Simulation summary

At the HSE06 + Boltzmann transport with a constant mean free path level, Ca2Pd2In (space group C2/c, #15) (relaxed using the r2SCAN functional, b the shortest axis and a the longest) (remark: not checked against measurements) shows a transverse orbital magnetoresistance Δρ/ρ (averaged over three axes, with field times mean free path at 100 T nm) of 3.3 %, a transverse orbital magnetoresistance Δρ/ρ (averaged over three axes, with field times mean free path at 1000 T nm) of 58 %, a longitudinal orbital magnetoresistance Δρ/ρ (averaged over three axes, with field times mean free path at 100 T nm) of 2.0 % and a longitudinal orbital magnetoresistance Δρ/ρ (averaged over three axes, with field times mean free path at 1000 T nm) of 33 %.